## monoclinic Fr6H2BrF3 (space group Cm)
r2SCAN results
remark: doubtful: the cell and its end members may not have kept one structure
alloy formation enthalpy from the P-3m1 parent compounds Fr3HF2 and Fr3HBr2: 29.87 meV per atom